Calculated properties

formula & symmetry & system & theory & result \\
\hline
WRuO4 & Cmmm & +2% biaxial strain in the (010) plane & r²SCAN & average volume per atom 11.2 Å³/atom \\
CdZnAsCl & R3m & - & PET-OMAD-S (machine-learned potential) & G$_{VRH}$ 12.38 GPa; Young's modulus (Voigt–Reuss–Hill average) 32.56 GPa; elastic tensor component C$_{11}$ 82.63 GPa; elastic tensor component C$_{12}$ 42.69 GPa; elastic tensor component C$_{13}$ 9.66 GPa; elastic tensor component C$_{33}$ 28.08 GPa \\